Calculated properties

SrPd5 [P6/mmm] by AM05 => DOS near EF (about ±0.4 eV) 0.843 states/eV per atom, maximum phonon frequency at Γ (simulation cell) 260.7 1/cm
Ta3Fe3Ni3AlGa2 [Imm2] by optB86b-vdW => DOS near EF (about ±0.4 eV) 0.731 states/eV per atom, spin polarization P close to the Fermi level 0.10 %, largest atomic spin magnetic moment 1.025 μB
Ta2NbCo6Cu3 [Immm] by HSE06 => DOS near EF (about ±0.4 eV) 0.218 states/eV per atom, energy of mixing ΔE_mix (reference states: NbCo₂Cu and TaCo₂Cu, both in space group Fm3̄m) 0.388 meV atom⁻¹
monoclinic Ti₄NbWAl₆ [C2/m] by MS-PBEl => DOS near EF (about ±0.4 eV) 0.662 states/eV per atom
tetragonal NiPdAu₂In₈ [I4/mmm], using the NiPdAu₂Sn₈ cell parameters by BEEF-vdW => DOS near EF (about ±0.4 eV) 0.449 states/eV per atom
CuAl [Pm-3m] by PBEsol => DOS near EF (about ±0.4 eV) 0.323 states/eV per atom, maximum phonon frequency at Γ (simulation cell) 322.2 1/cm
monoclinic Mg₂Sn₃PbAs₄ [Pm] by AM05 => DOS near EF (about ±0.4 eV) 0.279 states/eV per atom
orthorhombic ordered Ta₁.₅Nb₀.₅W₃Ni [Immm] by HSE06 => DOS near EF (about ±0.4 eV) 0.617 states/eV per atom
orthorhombic LaCo₂Ga₅ [Immm] by PBEsol => DOS near EF (about ±0.4 eV) 0.553 states/eV per atom, isotropic shear modulus μ (Hill approximation) 48.40 GPa, isotropic Young's modulus in the Voigt–Reuss–Hill (VRH) scheme 125.1 GPa, Poisson's ratio (Hill) 0.293, polycrystalline longitudinal sound velocity 4.647 km/s, speed of sound (shear waves, polycrystal) 2.516 km/s
monoclinic Ca₂AlF₈ [C2/m], shear strain of +3% between the [100] and [010] directions by HSE06 => DOS near EF (about ±0.4 eV) 0.337 states/eV per atom, strain energy per atom 0.715 meV atom⁻¹, shear stress component 0.628 GPa
orthorhombic Ti₂LiSn [Cmmm] by SG4 => DOS near EF (about ±0.4 eV) 1.080 states/eV per atom
monoclinic Pt₃Cu₂Ga [P2/m] by optB86b-vdW => DOS near EF (about ±0.4 eV) 0.395 states/eV per atom
orthorhombic HfZnAl₂ [Cmmm] by PBEsol => DOS near EF (about ±0.4 eV) 0.270 states/eV per atom
orthorhombic TiRu [Cmmm] by PBEsol => DOS near EF (about ±0.4 eV) 0.855 states/eV per atom, free-carrier plasma energy averaged over all directions 6.927 eV, directionally averaged resistivity–mean free path product 6.507 10⁻¹⁶ Ω m²
tetragonal Ta₂VCu [P4₂/mmc] by r²SCAN => DOS near EF (about ±0.4 eV) 0.960 states/eV per atom, spin polarization P close to the Fermi level 16.48 %, maximum phonon frequency at Γ (simulation cell) 268.9 1/cm, largest atomic spin magnetic moment 0.960 μB
tetragonal Zr₈Co₂CuNi [P422] by r²SCAN => DOS near EF (about ±0.4 eV) 1.132 states/eV per atom